Simulation summary

* Ti₂Cu₂Si₂AsP (P4mm): PBEsol mean atomic volume 13.7 Å3/atom
* Sc₃AlPb (Pm3̄m): PET-OMAD-S (machine-learned potential) lowest Γ-point phonon frequency excluding acoustic modes (imaginary reported as negative) 31.14 cm-1